Computed values

Hf<sub>0.5</sub>Zr<sub>0.5</sub>O<sub>2</sub>, tetragonal, S.G. P42/nmc, cation sites 9.38% Y and 9.38% P, zero stress, one Hf<sub>13</sub>Zr<sub>13</sub>Y<sub>3</sub>P<sub>3</sub>O<sub>64</sub> special quasirandom structure (SQS) by r2SCAN+rVV10 (remark: the tetragonal cell is distorted, and is tetragonal only on average) → volume per cation site 33.75 Å³